DD-PBE0 on HSE06 geometries gives the Cl–Ti complex (Cl_{C}–Ti_{Si}) in 4H-silicon carbide (4H polytype, charge +1, spin 1, on the quasi-cubic site of C and the quasi-cubic site of Si, about Cs symmetry, nucleus: Ti with 4 C at 1.96 to 2.38 Å, 1 Cl at 2.41 Å and 1 Si at 2.63 Å, part of the defect and with the most spin) (remark: the ground state is unsure) a Voronoi atomic spin population ρ of 0.717 electrons.
HSE06 hybrid DFT gives the N–N complex (N_{O}–N_{O}) in ferroelectric orthorhombic hafnia (charge +3, spin 1/2, on the O site with 3 Hf at a mean 2.10 Å and the O site with 4 Hf at a mean 2.18 Å, about C1 symmetry, nucleus: Hf with 6 O at 1.96 to 2.35 Å and 2 N at 2.21 to 2.70 Å, 2.7 Å from the atom with the most spin) (remark: the electron may be partly the host's own) a Voronoi atomic spin population ρ of 0.030 electrons, a spin-up minus spin-down s occupation in the atom's PAW sphere of 0.002 electrons, a Np↑ − Np↓ in the atom's PAW sphere of 0.004 electrons and a d-orbital spin population in the atom's PAW sphere of 0.025 electrons.